Computed values

- FeNaP(101) surface (P4/nmm), 13.1 Å thick: PET-OMat-S (machine-learned potential) surface formation energy 1.0 J/m2
- Ta5Ti(100) surface (P21/m), 10.7 Å thick: r²SCAN density of electronic states g(E) within roughly 0.2 eV on either side of the Fermi level 1.426 states/eV per atom